{"compound": "monoclinic In5Sn", "space_group": "C2/m", "method": "DFT (r2SCAN)", "states at Fermi level with spin-orbit coupling [per eV per atom]": 0.44}
{"compound": "triclinic gadolinium bromide tungstate (GdWO4Br)", "space_group": "P-1", "method": "DFT (r2SCAN)", "theoretical band gap [eV]": 2.89}